Computed values

crystal	case	theory	remark	⁶⁷Zn C_Q [MHz]
amorphous In-Zn oxide (In:Zn = 1:2)	Zn atom (bonded to 3 O and 1 H; to 4 O without the defect; 1.70 Å from the defect) at an O vacancy holding one H (charge -1; as H on metal; the missing O was bonded to 5 Zn; nearest metals Zn at 1.8 Å, Zn at 1.9 Å, Zn at 2.1 Å, Zn at 2.2 Å and Zn at 2.3 Å)	LAK on r2SCAN geometries	such values missed their lab check; a learned potential made the glass; it may ionize in a larger cell; metals trap two of the electrons, and in HSE06 such forms are almost never as stable as charge +1	35.5